Mo₃NbC₂N₂ [P3m1, trigonal], uniaxially strained by +1.6% along [112̄0]; r2SCAN meta-GGA; density of states N(E) averaged over approximately EF ± 0.2 eV: 0.321 states/eV per atom